Within r²SCAN, Li substituting for Mg in Mg2Pt9Ag in P4/mmm (1 in 4) is found to have a substitution energy of 0.81 eV.
Vanadium-site Fe (Fe_V) in TeV₃ in #223 (1 in 24) was studied in r²SCAN, where its substitution energy equals 1.26 eV.